DFT results

| Formula | System | Theory | Remark | Change in adsorption energy from the clean surface (positive if weaker) [eV] |
|---|---|---|---|---|
| CH adsorbed on Si-terminated tetragonal WSi2(112) precovered with 4.8 F per nm² | 1.24 nm² cell | r2SCAN+rVV10//rev-vdW-DF2 | the same calculation in rev-vdW-DF2 missed its lab check on clean surfaces; the surface itself rearranges | 0.11 |
| Co(CO)2 adsorbed on Al/Co-terminated CoAl(110) precovered with 5.5 AlCl per nm² | 0.91 nm² cell | rev-vdW-DF2 | this method missed its lab check on clean surfaces; the layer rearranges into a higher form than its reference, and a lower one may exist; a ligand is bound by another atom than usual | -0.25 |
| Al(CH₃)₃ on Ru(10-15) with 7.4 preadsorbed CH₃ per nm² | lateral cell area: 1.35 nm² | rev-vdW-DF2 | this method missed its lab check on clean surfaces; a bond is so stretched that an adsorbate may be little more than its pieces; the layer rearranges into a higher form than its reference, and a lower one may exist; an adsorbed state may be short-lived; it may split as it lands | 1.51 |
| AlH(CH3) adsorbed on Al/Ni-terminated NiAl(110) precovered with 2.4 acac per nm² | 1.64 nm² cell, acac: acetylacetonate | r2SCAN+rVV10//rev-vdW-DF2 | the same calculation in rev-vdW-DF2 missed its lab check on clean surfaces; the clean surface's cell may differ in width | -0.42 |
| MoBr₄ on Mo₃Si(110) with Si termination and an Br precoverage of 7.4 per nm² | lateral cell area: 1.35 nm² | optB88-vdW//rev-vdW-DF2 | the same calculation in rev-vdW-DF2 missed its lab check on clean surfaces; it may split as it lands; it binds differently on the clean surface | 2.91 |
| SiHCl₂ adsorbate on a C54-type TiSi₂(111) slab with Si termination and 10.3 preadsorbed CH₃ per nm² | lateral cell area: 1.36 nm² | RPBE//rev-vdW-DF2 | the same calculation in rev-vdW-DF2 missed its lab check on clean surfaces; the surface itself rearranges; includes a transfer of charge that depends on the cell, and is probably overstated; the layer has a lower arrangement that the search missed; may include a further rebuilding of the surface; it binds differently on the clean surface | 1.50 |
| MoH2Cp2 adsorbed on Mo(110) precovered with 1.7 (Cp) per nm² | 1.75 nm² cell | optB88-vdW//rev-vdW-DF2 | the same calculation in rev-vdW-DF2 missed its lab check on clean surfaces; an adsorbate's ring lies on the surface, and has nearly left its metal; an adsorbed state may be short-lived; it may split as it lands | 0.42 |
| H₂O(ads) on Rh(111) with an initial acetylacetonate coverage of 1.9 per nm² | 1.57 nm² cell, acac: acetylacetonate | RPBE//rev-vdW-DF2 | the same calculation in rev-vdW-DF2 missed its lab check on clean surfaces; the clean surface's cell may differ in width | -0.11 |
| I2 adsorbed on Si-terminated MnP-structured RhSi(011) (b < a < c) precovered with 8.8 Cl nm⁻² | lateral cell area: 1.58 nm² | rev-vdW-DF2 | this method missed its lab check on clean surfaces; an adsorbed state may be short-lived | 0.45 |
| Co(PF₃)₄ adsorbate on the CoSi(100) slab with mixed Co–Si termination and a pre-existing P adlayer of 5.1 atoms/nm² | lateral cell area: 1.56 nm² | RPBE//rev-vdW-DF2 | the same calculation in rev-vdW-DF2 missed its lab check on clean surfaces; the surface itself rearranges; an adsorbed state may be short-lived; it binds differently on the clean surface | 0.58 |
| SiH₃N(CH₃)₂ adsorbed on Si-terminated IrSi(011) (axes b < a < c) precovered with 7.6 Si per nm² | lateral cell area: 1.57 nm² | RPBE//rev-vdW-DF2 | the same calculation in rev-vdW-DF2 missed its lab check on clean surfaces; a pose with a barely broken bond is lower; an adsorbed state may be short-lived; it may split as it lands | 0.41 |
| H₂ on the (211) surface of iridium precovered with 14.6 fluorine atoms per nm² | lateral cell area: 1.09 nm² | rev-vdW-DF2 | this method missed its lab check on clean surfaces; an adsorbed state may be short-lived; it may split as it lands; the layer has a lower arrangement that the search missed | 0.00 |
| Cu(acac)2 adsorbed on Al-terminated θ-CuAl2(001) precovered with 3.8 CH3 per nm² | 1.83 nm² cell, acac: acetylacetonate | r2SCAN+rVV10//rev-vdW-DF2 | the same calculation in rev-vdW-DF2 missed its lab check on clean surfaces; the surface itself rearranges; an adsorbed state may be short-lived; it may split as it lands; the search may have missed a lower arrangement of the layer; the clean surface was searched harder than the layer | -0.15 |
| MoO2Cl2 adsorbed on Si-terminated tetragonal MoSi2(112) precovered with 4.8 Cl per nm² | 1.24 nm² cell | r2SCAN+rVV10//rev-vdW-DF2 | the same calculation in rev-vdW-DF2 missed its lab check on clean surfaces; the surface itself rearranges; the layer rearranges into a higher form than its reference, and a lower one may exist; an adsorbed state may be short-lived | 0.69 |
| atomic H adsorbed on Si-terminated CoSi2(111) precovered with 3.4 acac per nm² | 1.49 nm² cell, acac: acetylacetonate | RPBE//rev-vdW-DF2 | the same calculation in rev-vdW-DF2 missed its lab check on clean surfaces; the surface itself rearranges; the layer rearranges into a lower form than its reference; the clean surface's cell may differ in width | 0.19 |
| SiH₂Cl adsorbed on the Ni/Si-terminated (111) surface of NiSi precovered with 1.9 dmap per nm² | 1.54 nm² cell, dmap: 1-dimethylamino-2-propoxide | rev-vdW-DF2 | this method missed its lab check on clean surfaces; the layer has a lower arrangement that the search missed; the clean surface's cell may differ in width | 0.05 |
| SiH₃Cl on NbSi₂(10-12) with Si termination and an Cl precoverage of 9.1 per nm² | lateral cell area: 1.53 nm² | r2SCAN+rVV10//rev-vdW-DF2 | the same calculation in rev-vdW-DF2 missed its lab check on clean surfaces; the surface itself rearranges; the layer rearranges into a lower form than its reference; an adsorbed state may be short-lived; the layer has a lower arrangement that the search missed; the search may have missed a lower arrangement of the layer; may include a further rebuilding of the surface; it binds differently on the clean surface | 0.74 |
| SiHI₂/TaSi₂(10-12) (Si-terminated, Si precoverage 11.8 nm⁻²) | lateral cell area: 1.53 nm² | r2SCAN+rVV10//rev-vdW-DF2 | the same calculation in rev-vdW-DF2 missed its lab check on clean surfaces; an adsorbed state may be short-lived | -0.10 |
| SiH3CH3 adsorbed on Ru/Si-terminated CsCl-type RuSi(110) precovered with 14.4 Si per nm² | 0.97 nm² cell | rev-vdW-DF2 | this method missed its lab check on clean surfaces; it may split as it lands; it binds differently on the clean surface | 1.35 |